[r2SCAN] La2PdSn2 [C2/m]: EFG Vzz (Pd) = 13.9 ×10²¹ V/m², asymmetry parameter η of the Pd EFG tensor = 0.08, Pd quadrupolar coupling constant CQ (absolute value) = 222 MHz, maximum palladium nuclear quadrupole resonance (NQR) frequency = 66.5 MHz
[r2SCAN] CaYPtSi3 [Imm2]: EFG Vzz (Ca) = 1.43 ×10²¹ V/m², asymmetry parameter η of the Ca EFG tensor = 0.50, Ca quadrupolar coupling constant CQ (absolute value) = 1.41 MHz, maximum calcium nuclear quadrupole resonance (NQR) frequency = 0.294 MHz, EFG Vzz (Y) = 1.59 ×10²¹ V/m², asymmetry parameter η of the Y EFG tensor = 0.78
[r2SCAN+rVV10] NaCSO3Cl3·H2O [P21/c]: EFG Vzz (S) = 1.53 ×10²¹ V/m², asymmetry parameter η of the S EFG tensor = 0.67, S quadrupolar coupling constant CQ (absolute value) = 2.56 MHz, maximum sulfur nuclear quadrupole resonance (NQR) frequency = 1.37 MHz
[r2SCAN] Zr3Zn2O [P4132]: EFG Vzz (Zr) = 4.75 ×10²¹ V/m², asymmetry parameter η of the Zr EFG tensor = 0.88, Zr quadrupolar coupling constant CQ (absolute value) = 20.2 MHz, maximum zirconium nuclear quadrupole resonance (NQR) frequency = 5.45 MHz, EFG Vzz (Zn) = -3.94 ×10²¹ V/m², asymmetry parameter η of the Zn EFG tensor = 0.00
[r2SCAN+rVV10] C11H10Cl2CuIN2S2 [P-1]: EFG Vzz (Cu) = -3.76 ×10²¹ V/m², asymmetry parameter η of the Cu EFG tensor = 0.77, Cu quadrupolar coupling constant CQ (absolute value) = 20.0 MHz, maximum copper nuclear quadrupole resonance (NQR) frequency = 10.9 MHz, EFG Vzz (I) = 27.0 ×10²¹ V/m², asymmetry parameter η of the I EFG tensor = 0.45
[r2SCAN+U] Tl2WF6 [P21/c]: EFG Vzz (Tl) = -5.95 ×10²¹ V/m², asymmetry parameter η of the Tl EFG tensor = 0.54, EFG Vzz (W) = -21.6 ×10²¹ V/m², asymmetry parameter η of the W EFG tensor = 0.10
[r2SCAN] Y2NiAs2 [P63/mmc]: EFG Vzz (Y) = -0.71 ×10²¹ V/m², asymmetry parameter η of the Y EFG tensor = 0.00, EFG Vzz (Ni) = 3.56 ×10²¹ V/m², asymmetry parameter η of the Ni EFG tensor = 0.00, Ni quadrupolar coupling constant CQ (absolute value) = 14.0 MHz, maximum nickel nuclear quadrupole resonance (NQR) frequency = 6.98 MHz
[r2SCAN] Mg2AgAl2 [C2/m]: EFG Vzz (Al) = 1.76 ×10²¹ V/m², asymmetry parameter η of the Al EFG tensor = 0.83, Al quadrupolar coupling constant CQ (absolute value) = 6.25 MHz, maximum aluminum nuclear quadrupole resonance (NQR) frequency = 1.70 MHz
[r2SCAN+U] Fr2KMnF6 [I4/mmm]: EFG Vzz (Mn) = -8.76 ×10²¹ V/m², asymmetry parameter η of the Mn EFG tensor = 0.00, Mn quadrupolar coupling constant CQ (absolute value) = 69.9 MHz, maximum manganese nuclear quadrupole resonance (NQR) frequency = 21.0 MHz
[r2SCAN+rVV10] (HCl)(HI) [Cm]: EFG Vzz (I) = 91.8 ×10²¹ V/m², asymmetry parameter η of the I EFG tensor = 0.19, I quadrupolar coupling constant CQ (absolute value) = 1528 MHz, maximum iodine nuclear quadrupole resonance (NQR) frequency = 455 MHz, EFG Vzz (Cl) = 28.5 ×10²¹ V/m², asymmetry parameter η of the Cl EFG tensor = 0.14
[r2SCAN] Ta3C2 [R-3c]: EFG Vzz (Ta) = 21.3 ×10²¹ V/m², asymmetry parameter η of the Ta EFG tensor = 0.74, Ta quadrupolar coupling constant CQ (absolute value) = 1630 MHz, maximum tantalum nuclear quadrupole resonance (NQR) frequency = 329 MHz, EFG Vzz (C) = 0.21 ×10²¹ V/m², asymmetry parameter η of the C EFG tensor = 0.00
[r2SCAN] LaIrPdP2 [P4/nmm]: EFG Vzz (La) = -1.04 ×10²¹ V/m², asymmetry parameter η of the La EFG tensor = 0.00, La quadrupolar coupling constant CQ (absolute value) = 5.17 MHz, maximum lanthanum nuclear quadrupole resonance (NQR) frequency = 1.11 MHz
[r2SCAN+rVV10] C16H12CoN6S2 [C2/c]: EFG Vzz (Co) = -11.4 ×10²¹ V/m², asymmetry parameter η of the Co EFG tensor = 0.64, Co quadrupolar coupling constant CQ (absolute value) = 115 MHz, maximum cobalt nuclear quadrupole resonance (NQR) frequency = 23.7 MHz, EFG Vzz (S) = 21.2 ×10²¹ V/m², asymmetry parameter η of the S EFG tensor = 0.14
[r2SCAN] Hf2TiAlN [P4/mmm]: EFG Vzz (Hf) = -33.4 ×10²¹ V/m², asymmetry parameter η of the Hf EFG tensor = 0.04, Hf quadrupolar coupling constant CQ (absolute value) = 2723 MHz, maximum hafnium nuclear quadrupole resonance (NQR) frequency = 583 MHz, EFG Vzz (Ti) = -10.1 ×10²¹ V/m², asymmetry parameter η of the Ti EFG tensor = 0.00
[r2SCAN] TiCu4ZnAl2 [P4/mmm]: EFG Vzz (Ti) = -0.22 ×10²¹ V/m², asymmetry parameter η of the Ti EFG tensor = 0.00, Ti quadrupolar coupling constant CQ (absolute value) = 1.32 MHz, maximum titanium nuclear quadrupole resonance (NQR) frequency = 0.283 MHz, EFG Vzz (Cu) = -1.24 ×10²¹ V/m², asymmetry parameter η of the Cu EFG tensor = 0.02
[r2SCAN] CsRbK2V2O7 [C2/m]: EFG Vzz (V) = 3.15 ×10²¹ V/m², asymmetry parameter η of the V EFG tensor = 0.35, V quadrupolar coupling constant CQ (absolute value) = 3.97 MHz, maximum vanadium nuclear quadrupole resonance (NQR) frequency = 0.839 MHz